tetragonal LaAg2Al2 in #139 (+1% uniaxial strain along [110]) was studied in DFT (PBEsol), where its atomic volume equals 21 Å³ per atom.

tetragonal Cd2OTe in #122 (+1.5% biaxial strain in the (001) plane) was studied in HSE06 hybrid DFT, where its atomic volume equals 24 Å³ per atom.